DFT results

| compound | system | method | remark | result |
|---|---|---|---|---|
| bare monoclinic ZrO2(-111) | Si atom (bonded to 3 H and Si) of intact adsorbed Si2H6, coverage 0.75 per nm² | HSE06 ΔSCF on r²SCAN+rVV10 geometries | its lab check passed, but had no case like this; at best metastable, as a reacted form is lower | Si 2p3/2 binding energy (referenced to the vacuum level of the adsorbate-free surface, calibrated to one measured line) 104.74 eV |
| dehydrated amorphous SiO2 with strained, exposed Si sites and 1.4 free OH/nm² | surface Si atom (bonded to 4 O, and to N of the adsorbate; 1.0 Å below the adsorbate-free surface's top heavy atom) beside intact adsorbed ZrCp(NMe2)3, coverage 0.69 per nm² | r²SCAN ΔSCF on r²SCAN+rVV10 geometries | its lab check passed, but had no case like this; one small patch, and a learned potential made the glass; the surface is metastable, as it has a lower form; partly dissociated, with a bond stretched by over 18%; at best metastable, as a reacted form is lower | Si 2p3/2 binding energy (referenced to the vacuum level of the adsorbate-free surface, calibrated to one measured line) 108.49 eV; ΔBE(Si 2p3/2) vs. the substrate peak -0.33 eV; initial-state part of BE(Si 2p3/2) − BE(substrate Si 2p3/2) 0.20 eV; final-state component of the Si 2p3/2 CLS (referenced to the substrate line) -0.53 eV |
| pristine AlN(10-10) | Si atom (bonded to N and 3 C; one of 2 alike) of intact adsorbed SiMe3(NHSiMe3), coverage 0.59 per nm² | r²SCAN ΔSCF on r²SCAN+rVV10 geometries | its lab check passed, but had no case like this; at best metastable, as a reacted form is lower | Si 2p3/2 binding energy (referenced to the vacuum level of the adsorbate-free surface, calibrated to one measured line) 106.61 eV |
| bare Au(111) | Si atom (in SiH3; bonded to 3 H, and to Au of the surface) of the adsorbed product of the step SiH4 → SiH3* + H*, coverage 0.86 per nm² | RPBE ΔSCF on r²SCAN+rVV10 geometries | its lab check passed, but had no case like this; the real surface's full reconstruction is left out; the product may have lower forms | EB(Si 2p3/2) (EF = 0, calibrated to one experimental line) 99.31 eV |
| clean CoSi2(111) surface with Si–Co–Si trilayer termination | surface Si atom (bonded to 3 Co, and to O of the adsorbate; 0.3 Å above the adsorbate-free surface's top heavy atom) beside intact adsorbed RuO4, coverage 0.91 per nm² | RPBE ΔSCF on r²SCAN+rVV10 geometries | its lab check passed, but had no case like this; partly dissociated, with a bond stretched by over 18%; may be in another magnetic state; at best metastable, as a reacted form is lower; a bond of the surface opens | EB(Si 2p3/2) (EF = 0, calibrated to one experimental line) 99.34 eV; ΔBE(Si 2p3/2) vs. the substrate peak -0.16 eV |
| Mo(110) (clean surface) | Si atom (in BrSi; bonded to Br, and to 4 Mo of the surface) of reacted SiBr4 (split into BrSi (on Mo) and 3 × Br (on Mo)), coverage 0.89 per nm² | r²SCAN ΔSCF on r²SCAN+rVV10 geometries | its lab check passed, but had no case like this; other products may be lower | EB(Si 2p3/2) (EF = 0, calibrated to one experimental line) 99.03 eV |
| clean β-Si3N4(0001) surface | Si atom (in C8H21N2Si; bonded to H and 2 N, and to N of the surface) of reacted SiH2(NEt2)2 (split into C8H21N2Si (on N and Si) and H (on Si)), coverage 0.67 per nm² | PBEsol ΔSCF on r²SCAN+rVV10 geometries | its lab check passed, but had no case like this; the surface is metastable, as it has a lower form; other products may be lower | Si 2p3/2 binding energy (referenced to the vacuum level of the adsorbate-free surface, calibrated to one measured line) 107.42 eV; ΔBE(Si 2p3/2) vs. the substrate peak 0.69 eV |
| pristine MgO(100) | Si atom (bonded to 3 H and N, and to O of the surface) of intact adsorbed SiH3(NMe2), coverage 0.71 per nm² | r²SCAN ΔSCF on r²SCAN+rVV10 geometries | its lab check passed, but had no case like this | Si 2p3/2 binding energy (referenced to the vacuum level of the adsorbate-free surface, calibrated to one measured line) 105.35 eV |
| am-Al2O3 with a surface OH concentration of 7.2 per nm² | Si atom (in SiH3; bonded to 3 H, and to O of the surface) of the adsorbed product of the step O-H* + SiH3(NiPr2) → O-SiH3* + HNiPr2, coverage 0.90 per nm² | r²SCAN ΔSCF on r²SCAN+rVV10 geometries | its lab check passed, but had no case like this; one small patch, and a learned potential made the glass; the surface is metastable, as it has a lower form; the product may have lower forms | Si 2p3/2 binding energy (referenced to the vacuum level of the adsorbate-free surface, calibrated to one measured line) 106.08 eV |
| Rh(111) (clean surface) | Si atom (bonded to H and 3 Cl) of intact adsorbed SiHCl3, coverage 1.01 per nm² | r²SCAN ΔSCF on r²SCAN+rVV10 geometries | its lab check passed, but had no case like this; at best metastable, as a reacted form is lower | EB(Si 2p3/2) (EF = 0, calibrated to one experimental line) 103.11 eV |
| bare Si0.5Ge0.5(100), with buckled dimers (p(2×2)) | surface Si atom (bonded to Si and 2 Ge, and to Cl of the adsorbate; 0.5 Å below the adsorbate-free surface's top heavy atom) beside reacted Si2Cl6 (split into Cl5Si2 (on Ge) and Cl (on Si)), coverage 0.82 per nm² | r²SCAN ΔSCF on r²SCAN+rVV10 geometries | its lab check passed, but had no case like this; one random arrangement of the alloy; other products may be lower | Si 2p3/2 binding energy (referenced to the vacuum level of the adsorbate-free surface, calibrated to one measured line) 105.06 eV; ΔBE(Si 2p3/2) vs. the substrate peak 0.85 eV; initial-state part of BE(Si 2p3/2) − BE(substrate Si 2p3/2) 0.65 eV; final-state component of the Si 2p3/2 CLS (referenced to the substrate line) 0.20 eV |
| bare 4H-SiC(11-20) | Si atom (in ClH2Si; bonded to 2 H and Cl, and to C of the surface) of reacted SiH2Cl2 (split into ClH2Si (on C and Si) and Cl (on Si)), coverage 0.93 per nm² | r²SCAN ΔSCF on r²SCAN+rVV10 geometries | its lab check passed, but had no case like this; other products may be lower | Si 2p3/2 binding energy (referenced to the vacuum level of the adsorbate-free surface, calibrated to one measured line) 107.22 eV; ΔBE(Si 2p3/2) vs. the substrate peak 1.68 eV; initial-state part of BE(Si 2p3/2) − BE(substrate Si 2p3/2) 1.38 eV; final-state component of the Si 2p3/2 CLS (referenced to the substrate line) 0.30 eV |